Within DFT (PBEsol), AlBSb2 in P-4m2 is found to have a volume per atom of 23.3 A^3/atom.
A (11-20) film of AuAg (about 9 Å thick ({110} on the underlying cubic axes), with Pd for the outermost Ag) was studied in WC, where its near-Fermi-level density of states (DOS, window half-width ≈ 0.2 eV) equals 0.344 states/eV per atom.
A neutral Sb-on-Na antisite (site 2 of 2) in Na6HgSb in P-6m2 (24-atom cell) was studied in DFT (PBEsol), where its mean radial shift ⟨Δr⟩ of the defect's first neighbours (negative if inward) equals -0.099 Å and its largest displacement magnitude among host-lattice atoms equals 0.979 Å.
Within HSEsol, a sheet of BiTeI in No. 156 (thickness 1 layer) is found to have a calculated E_g (direct) of 2.569 eV. When bulk BiTeI (P-3m1) is measured, the band gap is 0.38 eV.
Na2TaSbO6 in No. 14 was studied in SevenNet-0 (machine-learned potential), where its incompressibility equals 125 GPa.
A15 Mo3Si in Pm-3n was studied in MACE-MPA-0 (machine-learned potential), where its heat of formation equals -0.32 eV per atom. As measured, it has a formation enthalpy of -27.82 kcal/mol, or -0.3016 eV/atom (298 K).
Within DFT (PBE), a sheet of In2TeSe (remark: doubtful) is found to have an ionisation energy of 5.56 eV.
The neutral Al_In defect in scandium indium aluminum nitride (Sc3InAl2N6) in No. 99 (48-atom supercell) was studied in DFT (PBE), where its mean radial shift ⟨Δr⟩ of the defect's first neighbours (negative if inward) equals -0.112 Å and its largest displacement magnitude among host-lattice atoms equals 0.142 Å.